crystal, symmetry, system, functional, surface energy γ [J/m2]
Ag2SiTe3 (010), Cc, 6.6-Å-thick slab, r²SCAN, 0.27